DFT results

| compound | theory | remark | hopping diffusion barrier in the easiest direction [eV] |
|---|---|---|---|
| a single Sn adatom on Si(111), with one F on each top Si atom | rev-vdW-DF2 | the same calculation in r2SCAN+rVV10 missed its lab check on barriers; a lower route may have been missed; a lower site may have been missed; the adatom is metastable, as it's lower once it enters or rearranges the surface; it may sink or react before it hops; an idealized termination | 0.147 |
| adsorbed Ru monomer on N-modified Pt(111) (¼ ML N) | PBEsol | not checked against measurements; the adatom is metastable, as it's lower once it enters or rearranges the surface; it may sink or react before it hops; the added element's arrangement is assumed | 0.642 |
| single Co adatom on Cu(111) with 0.25 ML Zn substituted into the top layer | r2SCAN+rVV10 | not checked against measurements; the added element's arrangement is assumed | 0.225 |
| Y adatom on Rh(100) | PBEsol | the same calculation in r2SCAN+rVV10 missed its lab check on barriers | 0.522 |